DFT results

Formula  Case  Method  Mean distance from Si to 4 As neighbours (for the defect's Si, 64-site cell, one k-point) [Å]
CuAu-I ordered InGaAs2  pair made of a Si-on-In substitution and a Ga vacancy defect, In and Ga in alternate (001) planes (the real alloy is mostly random), charge -2, C1 symmetry  RPBE at r2SCAN's lattice  2.417
ZB GaAs  pair made of a Si-on-Ga substitution and a Ga vacancy defect, charge -2, Cs symmetry  HSE06 at r2SCAN's lattice  2.394